Within DFT-r2SCAN, Pt2CoPdNi4Si4 (Amm2) (+0.5% biaxial strain in the (001) plane) is found to have a longest Pt–neighbour distance in the first coordination sphere of 2.989 Å and a relative change in the (001) interplanar spacing of -0.419 %.

Ir4Pt6Ni2CuAu3 (P1) (pressure: 3 GPa) was studied in DFT-r2SCAN, where its longest Pt–neighbour distance in the first coordination sphere equals 2.948 Å and its relative volume change equals -1.174 %.

Within DFT-r2SCAN, NiPtBi3 (P21/m) (at 4 GPa) is found to have a longest Pt–neighbour distance in the first coordination sphere of 3.007 Å and a relative volume change of -5.044 %.

Within DFT-r2SCAN, Ti3Pt3Ge2Si (Imm2) (+1.6% equibiaxial strain in (001)) is found to have a longest Pt–neighbour distance in the first coordination sphere of 2.627 Å and a relative change in the (001) interplanar spacing of -1.838 %.